First-principles data

With DFT (PBEsol), we obtain for a (100) slab of orthorhombic Ga5NAs4 (space group Imm2, no. 44) (7.7 Å thick film) an ionization energy of 5.2 eV.